Calculated properties

At the r2SCAN+SOC level, Ti2Ru3RhAl2 (I-4m2) shows a formation enthalpy of -0.94 eV per atom.
According to DFT (PBEsol), Ag₃SiF₇ (No. 8) (+1.5% biaxial strain in the (100) plane) has an E_strain of 1.515 meV atom⁻¹ and an average in-plane stress (σxx + σyy)/2 (tensile > 0) of 1.158 GPa.
According to DFT (PBEsol), Pd₈Te (No. 139) has an average volume per atom of 15.2 Å3/atom.
At the DFT (PBEsol) level, CoPt₂Ni (No. 10) (+2.4% biaxial strain in the (001) plane, other dimensions held) shows a N(E) within ~0.2 eV of EF of 1.322 states/eV per atom, an average band velocity magnitude at EF of 2.845 10⁵ m/s, a spin polarization near the Fermi level of -70.44 %, a maximum local spin moment of 1.971 Bohr magnetons, an E_strain of 26.13 meV atom⁻¹ and an average in-plane stress (σxx + σyy)/2 (tensile > 0) of 12.36 GPa.
At the DFT (r2SCAN) level, La₃As₂S (No. 164) shows a formation enthalpy of -2.07 eV per atom.
At the DFT (r2SCAN) level, K₂ThSnSe₃S (No. 6) shows a static relative permittivity of 22.9.
At the GW (G0W0 from PBE) level, Li2TiN2 (P-3m1) (on the lattice of Li2HfN2) shows a calculated min. direct gap of 2.182 eV.
According to PET-OMAD-S (machine-learned potential), HfSn₂PtS₈ (No. 12) (+1.5% biaxial strain in the (100) plane) has an average volume per atom of 22.4 Å3/atom.
According to hybrid DFT (HSE06), HfNb2O7 (Pa-3) (at 4 GPa) has a calculated E_gap of 5.56 eV.
According to DFT (PBEsol), B₇N₅P₂ (No. 119) (at 10 GPa) has a wavenumber of the lowest-lying optical phonon at the Brillouin zone centre (negative if imaginary) of 215.0 cm^-1, a lattice thermal conductivity at 300 K, averaged over x, y and z of 233.8 W/(m·K), a lattice thermal conductivity perpendicular to the c axis at 300 K of 283.7 W/(m·K) and an isotopically pure lattice thermal conductivity κ_pure at 300 K, averaged over x, y and z of 264.9 W/(m·K).
At the DSH+SOC level, YInSe2 (R3m) shows a calculated min. direct gap of 2.443 eV.
At the DFT (PBEsol) level, Pb₂NbO₄ (No. 139) shows a N(E) within ~0.2 eV of EF of 0.389 states/eV per atom.
According to DD-PBE0, Cd₂STe (No. 31) (at 2 GPa) has a calculated min. direct gap of 1.361 eV.
At the DFT (PBEsol) level, CsCuTe (P-6m2) shows a Debye temperature derived from elastic moduli of 189.4 K.
According to PET-OMat-S+D3(BJ) (machine-learned potential), YBrCl₂ (No. 1) has an average volume per atom of 31.6 Å3/atom.
At the DFT (PBEsol) level, Ag2ZnSiTe4 (I-4) shows an electron effective mass of 0.07 m_0.
According to WC, Ba₄In₃Ga₃Si₂ (No. 44) has a formation enthalpy of -0.49 eV per atom.
At the DFT (PBEsol) level, Mg₅CdS₆ (No. 12) shows an average volume per atom of 17.8 Å3/atom.
At the optPBE-vdW level, HfCd (No. 129) shows a calculated E_gap of 0.00 eV.
According to DFT (PBEsol), Li₂ZrGeN₂O₂ (No. 25) has a calculated E_gap of 0.85 eV.
At the LAK level, Sr₂NiP (No. 38) (remark: doubtful: it includes the strain energy of another functional's geometry) shows a formation enthalpy of -0.58 eV per atom.
At the MACE-MPA-0 (machine-learned potential) level, Sr6InGa2Si3 (C2) shows an arithmetic mean of the Voigt and Reuss shear moduli of 22.62 GPa, a Young's modulus (Voigt–Reuss–Hill average) of 55.85 GPa, a highest Γ-point phonon frequency of the simulation cell of 216.3 cm^-1, a ΔH_mix relative to Sr₂InSi (Amm2) and Sr₂GaSi (Amm2) of 3.009 meV atom⁻¹, a Poisson's ratio (Voigt–Reuss–Hill average) of 0.235 and a longitudinal sound velocity vl (polycrystalline) of 4.068 km/s.
At the DFT (PBEsol) level, SrPbSO₆ (No. 149) (remark: without LO-TO splitting) shows a highest optical phonon frequency at Γ of 694 cm^-1.
At the PBEsol+D3 level, MgGa₂Te₄ (No. 111) shows an average volume per atom of 30.9 Å3/atom.
At the PET-OMat-S+D3(BJ) (machine-learned potential) level, In₇As₄Sb₃ (No. 160) (remark: metallic, and in good metals electrons carry most of the heat; the lattice part leaves out scattering by electrons, so may be too high) shows a wavenumber of the lowest-lying optical phonon at the Brillouin zone centre (negative if imaginary) of 17.77 cm^-1, a lattice thermal conductivity at 300 K, averaged over x, y and z of 5.314 W/(m·K), a lattice thermal conductivity perpendicular to the c axis at 300 K of 5.611 W/(m·K), a lattice thermal conductivity parallel to c (300 K) of 4.722 W/(m·K) and an isotopically pure lattice thermal conductivity κ_pure at 300 K, averaged over x, y and z of 5.326 W/(m·K).
According to DFT (LDA), Hf₂RuRh (No. 225) has an average volume per atom of 16.3 Å3/atom.
According to DFT (PBEsol), CaF₂ (No. 225) has a formation enthalpy of -3.97 eV per atom. In the lab, CaF2 (Fm-3m) shows a formation enthalpy of -1228 kJ/mol (fluorite, 298.15 K).
According to DFT (PBEsol), LaRu₂SiAs (No. 107) (-0.5% biaxial strain in the (001) plane) has a calculated E_gap of 0.00 eV.
According to mBEEF, TiSiSb (P4/nmm) has an average volume per atom of 17.5 Å3/atom.
At the DFT (r2SCAN) level, In₅P₃AsSb (No. 8) (+2.25% biaxial strain in the (001) plane) shows a wavenumber of the lowest-lying optical phonon at the Brillouin zone centre (negative if imaginary) of 46.20 cm^-1.
At the DD-PBE0 level, BN (No. 42) (-1% biaxial strain in the (010) plane) shows a calculated E_gap of 5.34 eV. Experiment gives unstrained BN (hexagonal, P63/mmc) a band gap of 5.95 eV (single crystal, direct).
At the PBEsol+D3(BJ) level, wurtzite ZnS (+1.5% uniaxial strain along [1-100]) shows a calculated min. direct gap of 2.016 eV. In experiments on unstrained ZnS (2H, P63mc), the band gap is 3.91 eV (2 K, gap at Gamma).